Calculated properties

1. TiNi6Sb [P4/mmm]: r2SCAN width of the energy window containing the central 80% of the filled nickel d-orbital weight 3.05 eV